Within r2SCAN+rVV10, tricarbonyl(2,3-dimethylbutadiene)ruthenium adsorbed on bare amorphous Al2O3 (1.11 nm² cell) (remark: one patch of a glass that a learned potential made) is found to have a minimum interatomic distance between O of the adsorbed molecule and Al of the substrate surface of 2.09 Å and a net charge of the adsorbed molecule by Bader charge analysis of -0.04 e.